First-principles data

Task: estimate the ωB97M-V//PBE0-D3(BJ) result for gaseous Fe(allyl)2.
Answer: ground-state spin multiplicity 3

Task: estimate the PBE0-D3(BJ) result for the gas-phase reaction ZrCl3(NHEt) → ZrCl3(NH2) + C2H4 (remark: not checked against measurements).
Answer: reaction enthalpy at 298 K 90.4 kJ/mol and reaction entropy at 298 K and 1 bar 169 J/(mol K)

Task: estimate the HSE06 on r²SCAN geometries result for a Ga atom (bonded to 5 O at 1.87 to 2.06 Å) in Ga₂O₃ in the amorphous state (no defects, quench #2) (remark: such values missed their lab check; a learned potential made the glass).
Answer: quadrupole coupling C_Q of ⁷¹Ga 10.2 MHz

Q: What does PBEsol + defect scattering theory give for a magnesium atom occupying a molybdenum lattice site (Mg_Mo) in MoSi₂ in I4/mmm (remark: not checked against measurements; only the initial slope, as a whole at.% may add far less; may not be converged with the cell's size)?
A: The residual resistivity in the dilute limit (averaged over directions) is 131 μΩ cm per at.%.

Task: estimate the r²SCAN ΔSCF on HSE06 geometries result for a Si atom (bonded to 3 O at 1.62 to 1.64 Å; 1.5 Å from the defect's centre; 5.5 Å into the amorphous SiO2 from the interface) at an O vacancy (charge 0; 5.9 Å into the amorphous SiO2 from the interface) in a stack of amorphous Al2O3 on amorphous SiO2 (remark: atoms' shifts narrowly missed their lab check; one small model of the interface; the frozen core made Si's shifts 12% too large in test molecules).
Answer: core-level Si 2p binding-energy shift (relative to the mean line inside the amorphous SiO2 without the defect) -0.77 eV

Q: What does LDA give for charge-compensated La/Y co-doped polar orthorhombic ZrO₂ (Pca2_1) with La on 3.12% and Y on 3.12% of cation sites and vacancies on 1.56% of O sites (zero external stress, random alloy modelled by one Zr₃₀LaYO₆₃ SQS)?
A: The mean static permittivity (at fixed strain) is 25.1, the static permittivity along the long axis a (at fixed strain) is 21.7, the static permittivity along b (at fixed strain) is 26.3 and the static permittivity along the polar axis c (at fixed strain) is 27.3.

Task: estimate the r²SCAN+rVV10 result for pentakis(dimethylamido)tantalum adsorbed on amorphous SiO2 with 4.1 OH per nm² (1.45 nm² cell) (remark: one patch of a glass that a learned potential made; the slab has a lower form).
Answer: change in the cell's dipole moment on adsorption (positive if its positive end points outward) 0.75 e Å, zero-point correction to the adsorption energy 0.04 eV and harmonic entropy of adsorption (250 °C, 1 bar) -228 J/(mol K)

Q: What does DLPNO-CCSD(T)/CBS//B3LYP-D4 plus ωB97M-V/SMD solvation give for H₃O⁺-assisted Si–O bond scission of SiH₃-OH by aqueous HF (reactants plus 3 explicit H2O, preformed etchant complex conc. 1 M, associative mechanism) (remark: this method missed its lab check)?
A: The Gibbs energy barrier at 25 °C (largest rise from the reactants or any minimum reached first) is 51.7 kJ/mol and the log10 of the Eyring rate per bond in s⁻¹ (25 °C, 1 mol/L of preassociated etchant) is 3.7.

Task: estimate the r²SCAN+rVV10//rev-vdW-DF2 result for MoF adsorbed on the Mo(321) surface precovered with 5.4 × 10^14 F atoms/cm² (A = 1.11 nm²) (remark: the same calculation in rev-vdW-DF2 missed its lab check on clean surfaces; the layer rearranges into a higher form than its reference, and a lower one may exist).
Answer: formation energy (against Mo(s), HF(g) and H2(g)) -0.50 eV and change in adsorption energy from the clean surface (positive if weaker) 0.76 eV

Task: estimate the a mean-field microkinetic model on optB88-vdW//rev-vdW-DF2 (worse than guessing on published processes) result for thermal-mode ALD Ru on Ru(0001) (precursor: Ru(CH₂CHCHCH₂)(CO)₃, co-reactant: O₃) (doses: 10 Pa for 2 s then 100 Pa for 10 s, with 5 s purges) (remark: this model missed its lab check; the precursor already loosens a ligand as it lands; the model has no sink for the precursor's carbon, so any that stays limits growth; self-limited growth).
Answer: net Ru growth per cycle (300 °C) 4.0 atoms/nm² and net Ru growth per cycle (400 °C) 4.5 atoms/nm²

Q: What does r²SCAN give for an O atom (bonded to 1 In and 3 Zn at 2.02 to 2.16 Å) in amorphous multicomponent oxide with In, Ga and Zn cations in a mole ratio of 5:1:6 (no defects, quench #4) (remark: such values missed their lab check; a learned potential made the glass)?
A: The quadrupole coupling C_Q of ¹⁷O is 3.39 MHz and the field-gradient asymmetry η is 0.62.

Task: estimate the ωB97M-V//ωB97X-D3(BJ) result for the gas-phase electron-impact dissociative ionization FeI₂(CO)₃ + e⁻ → CO⁺ + FeI₂(CO)₂ + 2e⁻ (remark: not checked against measurements; a ground state's spin is unsure).
Answer: thermochemical threshold energy at 0 K 14.39 eV